Computed values

a free-standing (001) film of 2 cation layers cut from monoclinic (P21/c) ZrO2, with 2 × (O replaced by 2 F) on each face per 27 Å² cell | HSE06 on r2SCAN+rVV10 geometries (remark: not checked against measurements; the k-mesh can miss a band edge) | ionisation energy (mean of both faces) 10.77 eV | electron affinity (mean of both faces) 4.57 eV | calculated band gap (counting any surface states) 6.20 eV
freestanding (100)-oriented antipolar Pbca Hf0.5Zr0.5O2 thin film with a thickness of 3 cation layers, orientation given in the axes of a 10.0 × 5.2 × 5.1 Å cell, Hf planes alternating with Zr planes, both faces clean | r2SCAN+rVV10 (remark: not checked against measurements; it may have no barrier to the lower form; only metastable; the k-mesh can miss a band edge) | ionisation energy (face with the higher vacuum level) 7.34 eV | ionisation energy (face with the lower vacuum level) 7.13 eV | electron affinity (face with the higher vacuum level) 3.44 eV | electron affinity (face with the lower vacuum level) 3.23 eV | calculated band gap (counting any surface states) 3.90 eV
free-standing (001) slab of polar orthorhombic (Pca21) HfO2 with 6 cation layers, 1×2 slab, polar c axis, OH⁻ and H⁺ adsorbed on the positive and negative faces respectively, 1 of each per 52 Å² cell | one-shot HSE06 on r2SCAN+rVV10 orbitals and geometries (remark: not checked against measurements; sensitive to the arrangement of H; the k-mesh can miss a band edge) | ionisation energy (polarization's positive face) 8.81 eV | ionisation energy (polarization's negative face) 8.05 eV | electron affinity (polarization's positive face) 3.28 eV | electron affinity (polarization's negative face) 2.52 eV | calculated band gap (counting any surface states) 5.53 eV
free-standing (112)-oriented anatase TiO2 film (I41/amd, 6 cation layers thick), surface peroxide formed by adding 1 O to each face of the 29 Å² cell | r2SCAN+rVV10 (remark: not checked against measurements; the k-mesh can miss a band edge) | ionisation energy (mean of both faces) 8.04 eV | electron affinity (mean of both faces) 5.49 eV | calculated band gap (counting any surface states) 2.56 eV